Calculated properties

Er2O2(CN2) (P-3m1, #164), at 300 K / r²SCAN / lattice thermal conductivity within one 100 nm grain (a) 7.5 W/(m K) / lattice thermal conductivity within one 100 nm grain (b) 7.5 W/(m K) / lattice thermal conductivity within one 100 nm grain (c) 3.8 W/(m K)
strontium metaniobate (C2/m, #12), at 600 K / r²SCAN / lattice thermal conductivity within one 100 nm grain (a) 2.1 W/(m K) / lattice thermal conductivity within one 100 nm grain (b) 3.9 W/(m K) / lattice thermal conductivity within one 100 nm grain (c) 1.7 W/(m K)
iron(III) antimonate (Cmmm, #65), at 600 K / r2SCAN+U / lattice thermal conductivity within one 100 nm grain (a) 8.2 W/(m K) / lattice thermal conductivity within one 100 nm grain (b) 6.0 W/(m K) / lattice thermal conductivity within one 100 nm grain (c) 13 W/(m K)
HgBeS2 (I-42d, #122), at 300 K / r²SCAN / lattice thermal conductivity within one 100 nm grain (a) 1.5 W/(m K) / lattice thermal conductivity within one 100 nm grain (b) 1.5 W/(m K) / lattice thermal conductivity within one 100 nm grain (c) 1.4 W/(m K)
lithium iron hydroxyphosphate (P-1, #2), at 600 K / r2SCAN+U / lattice thermal conductivity within one 100 nm grain (a) 2.6 W/(m K) / lattice thermal conductivity within one 100 nm grain (b) 2.9 W/(m K) / lattice thermal conductivity within one 100 nm grain (c) 2.5 W/(m K)
Cu2MgSiSe3S (Cm), at 300 K / r²SCAN / lattice thermal conductivity within one 100 nm grain (a) 2.4 W/(m K) / lattice thermal conductivity within one 100 nm grain (b) 2.1 W/(m K) / lattice thermal conductivity within one 100 nm grain (c) 2.1 W/(m K)
FeScTeO6 (P42nm, #102), at 600 K / r2SCAN+U / lattice thermal conductivity within one 100 nm grain (a) 5.1 W/(m K) / lattice thermal conductivity within one 100 nm grain (b) 5.1 W/(m K) / lattice thermal conductivity within one 100 nm grain (c) 4.9 W/(m K)
AgScSi2O6 (C2/c, #15), at 300 K / r²SCAN / lattice thermal conductivity within one 100 nm grain (a) 2.2 W/(m K) / lattice thermal conductivity within one 100 nm grain (b) 2.0 W/(m K) / lattice thermal conductivity within one 100 nm grain (c) 4.2 W/(m K)
LaAu2O4 (C2/c, #15), at 600 K / r²SCAN / lattice thermal conductivity within one 100 nm grain (a) 3.0 W/(m K) / lattice thermal conductivity within one 100 nm grain (b) 3.2 W/(m K) / lattice thermal conductivity within one 100 nm grain (c) 3.0 W/(m K)
double perovskite Sr2CoUO6, at 600 K / r2SCAN+U / lattice thermal conductivity within one 100 nm grain (a) 1.8 W/(m K) / lattice thermal conductivity within one 100 nm grain (b) 1.6 W/(m K) / lattice thermal conductivity within one 100 nm grain (c) 1.7 W/(m K)
PdSnS (Pca21, #29), at 600 K / r²SCAN / lattice thermal conductivity within one 100 nm grain (a) 3.4 W/(m K) / lattice thermal conductivity within one 100 nm grain (b) 2.7 W/(m K) / lattice thermal conductivity within one 100 nm grain (c) 3.9 W/(m K)
Cu2MnGeS4 (Pmn21, #31), at 300 K / r²SCAN / lattice thermal conductivity within one 100 nm grain (a) 2.8 W/(m K) / lattice thermal conductivity within one 100 nm grain (b) 2.3 W/(m K) / lattice thermal conductivity within one 100 nm grain (c) 2.9 W/(m K)
CuNi2(PO4)2 (P21/c, #14), at 300 K / r2SCAN+U / lattice thermal conductivity within one 100 nm grain (a) 5.9 W/(m K) / lattice thermal conductivity within one 100 nm grain (b) 5.3 W/(m K) / lattice thermal conductivity within one 100 nm grain (c) 5.6 W/(m K)
MgInAlS4 (I-4), at 600 K / r²SCAN / lattice thermal conductivity within one 100 nm grain (a) 2.0 W/(m K) / lattice thermal conductivity within one 100 nm grain (b) 2.0 W/(m K) / lattice thermal conductivity within one 100 nm grain (c) 2.6 W/(m K)
arsenic dioxide (Pnma, #62), at 300 K / r2SCAN+rVV10 / lattice thermal conductivity within one 100 nm grain (a) 1.4 W/(m K) / lattice thermal conductivity within one 100 nm grain (b) 3.6 W/(m K) / lattice thermal conductivity within one 100 nm grain (c) 1.6 W/(m K)
niobium triselenide (P21/m, #11), at 600 K / r2SCAN+rVV10 (remark: metallic, and in good metals electrons carry most of the heat; by PBEsol, their part is 2.9 W/(m K) at 300 K; the lattice part leaves out scattering by electrons, so may be too high) / lattice thermal conductivity within one 100 nm grain (a) 0.40 W/(m K) / lattice thermal conductivity within one 100 nm grain (b) 3.4 W/(m K) / lattice thermal conductivity within one 100 nm grain (c) 0.70 W/(m K)